First-principles data

1. hydroxylated monoclinic HfO2(-111), with 2.3 terminal OH and 2.3 bridging OH per nm², band of the O-H stretch of hydrogen-bonded OH bonded to two Hf (2 modes per cell) at the reacting site before the step O-H* + SiCl4 → O-SiCl3* + HCl, 1.3 nm² cell: r2SCAN+rVV10 (remark: such values missed their lab check in r2SCAN+rVV10; rough for a hydrogen-bonded group) Morse-estimated fundamental ν_01 2811 cm-1